DFT results

subsurface B interstitial at the Al-terminated NiAl(100) surface, most stable subsurface site at depths of 2.15 to 4.3 Å, 1.5 B per nm² by RPBE on rescaled rev-vdW-DF2 geometries (remark: the same calculation in rev-vdW-DF2 missed its lab check on pure metals; run without spin, though it may be magnetic) => energy with respect to surface-adsorbed B 2.44 eV